DFT results

monoclinic C7H6ClN5Zn [No. 9]
functional: r²SCAN+rVV10
density-of-states mass of conduction electrons: 5.9 m₀
Nc at 300 K: 3.6e+20 cm⁻³
splitting between the lowest and second-lowest conduction bands: 0.25 eV
hole effective mass: 2.2 m₀
density-of-states mass md* for holes: 4.2 m₀
Nv at 300 K: 2.2e+20 cm⁻³

monoclinic Rb3Sn2(SO4)2Cl3 [No. 12]
functional: DFT (r2SCAN)
density-of-states mass of conduction electrons: 1.7 m₀
Nc at 300 K: 5.3e+19 cm⁻³
splitting between the lowest and second-lowest conduction bands: 0.50 eV
hole effective mass: 1.1 m₀
density-of-states mass md* for holes: 2.5 m₀
Nv at 300 K: 1e+20 cm⁻³

ZnGeO3 [Pnma]
functional: DFT (r2SCAN)
density-of-states mass of conduction electrons: 0.26 m₀
Nc at 300 K: 3.3e+18 cm⁻³
splitting between the lowest and second-lowest conduction bands: 2.89 eV
hole effective mass: 3.2 m₀
density-of-states mass md* for holes: 5.3 m₀
Nv at 300 K: 3.1e+20 cm⁻³

CaAu2F8 [I422]
functional: DFT (r2SCAN)
density-of-states mass of conduction electrons: 4.8 m₀
Nc at 300 K: 2.6e+20 cm⁻³
splitting between the lowest and second-lowest conduction bands: 0.13 eV
hole effective mass: 3.1 m₀
density-of-states mass md* for holes: 5.4 m₀
Nv at 300 K: 3.2e+20 cm⁻³

LiMo2SbO8 [C2/c]
functional: DFT (r2SCAN)
density-of-states mass of conduction electrons: 6.9 m₀
Nc at 300 K: 4.5e+20 cm⁻³
splitting between the lowest and second-lowest conduction bands: 0.01 eV
hole effective mass: 2.9 m₀
density-of-states mass md* for holes: 4.5 m₀
Nv at 300 K: 2.4e+20 cm⁻³

triclinic V6O7F5 [No. 1]
functional: r²SCAN+U
density-of-states mass of conduction electrons: 3.9 m₀
Nc at 300 K: 1.9e+20 cm⁻³
energy offset of the next same-spin conduction band: 0.08 eV
separation between Ec↑ and Ec↓: 1.37 eV
hole effective mass: 5.2 m₀
density-of-states mass md* for holes: 4.8 m₀

monoclinic LaSiF7 [No. 11]
functional: DFT (r2SCAN)
density-of-states mass of conduction electrons: 36 m₀
Nc at 300 K: 5.4e+21 cm⁻³
splitting between the lowest and second-lowest conduction bands: 0.00 eV
hole effective mass: 4.2 m₀
density-of-states mass md* for holes: 12 m₀
Nv at 300 K: 1.1e+21 cm⁻³

Cs4CaHg3F12 [Im-3m]
functional: DFT (r2SCAN)
density-of-states mass of conduction electrons: 0.53 m₀
Nc at 300 K: 9.7e+18 cm⁻³
splitting between the lowest and second-lowest conduction bands: 2.32 eV
hole effective mass: 0.89 m₀
density-of-states mass md* for holes: 0.87 m₀
Nv at 300 K: 2e+19 cm⁻³

BeCdSn2P4 [I-4]
functional: DFT (r2SCAN)
density-of-states mass of conduction electrons: 0.49 m₀
Nc at 300 K: 8.7e+18 cm⁻³
splitting between the lowest and second-lowest conduction bands: 0.33 eV
hole effective mass: 0.38 m₀
density-of-states mass md* for holes: 0.90 m₀
Nv at 300 K: 2.1e+19 cm⁻³

tetragonal ordered Mg0.75Zn0.25O [No. 123]
functional: DFT (r2SCAN)
density-of-states mass of conduction electrons: 0.35 m₀
Nc at 300 K: 5.2e+18 cm⁻³
splitting between the lowest and second-lowest conduction bands: 3.22 eV
hole effective mass: 0.87 m₀
density-of-states mass md* for holes: 3.4 m₀
Nv at 300 K: 1.6e+20 cm⁻³

Pb5O4(SO4) [P21/c]
functional: DFT (r2SCAN)
density-of-states mass of conduction electrons: 0.73 m₀
Nc at 300 K: 1.6e+19 cm⁻³
splitting between the lowest and second-lowest conduction bands: 0.09 eV
hole effective mass: 3.1 m₀
density-of-states mass md* for holes: 4.2 m₀
Nv at 300 K: 2.1e+20 cm⁻³

monoclinic NaMn(SeO4)2 [No. 12]
functional: DFT (r2SCAN)
density-of-states mass of conduction electrons: 13 m₀
Nc at 300 K: 1.1e+21 cm⁻³
energy offset of the next same-spin conduction band: 1.13 eV
hole effective mass: 33 m₀
density-of-states mass md* for holes: 17 m₀
Nv at 300 K: 1.8e+21 cm⁻³

monoclinic Y2SnF8 [No. 12]
functional: DFT (r2SCAN)
density-of-states mass of conduction electrons: 1.4 m₀
Nc at 300 K: 4.2e+19 cm⁻³
splitting between the lowest and second-lowest conduction bands: 1.34 eV
hole effective mass: 2.7 m₀
density-of-states mass md* for holes: 5.2 m₀
Nv at 300 K: 2.9e+20 cm⁻³

tetragonal Rb2SrSnO4 [No. 82]
functional: DFT (r2SCAN)
density-of-states mass of conduction electrons: 0.44 m₀
Nc at 300 K: 7.3e+18 cm⁻³
splitting between the lowest and second-lowest conduction bands: 3.45 eV
hole effective mass: 8.1 m₀
density-of-states mass md* for holes: 17 m₀
Nv at 300 K: 1.7e+21 cm⁻³

rhombohedral C18H12Br5Fe2N6S6 [No. 146]
functional: r²SCAN+rVV10
density-of-states mass of conduction electrons: 18 m₀
Nc at 300 K: 2e+21 cm⁻³
energy offset of the next same-spin conduction band: 0.00 eV
separation between Ec↑ and Ec↓: 1.54 eV
density-of-states mass md* for holes: 19 m₀
Nv at 300 K: 2.2e+21 cm⁻³

monoclinic C8H13N3O5 [No. 4]
functional: r²SCAN+rVV10
density-of-states mass of conduction electrons: 6.8 m₀
Nc at 300 K: 4.4e+20 cm⁻³
splitting between the lowest and second-lowest conduction bands: 0.00 eV
hole effective mass: 15 m₀
density-of-states mass md* for holes: 11 m₀
Nv at 300 K: 9.1e+20 cm⁻³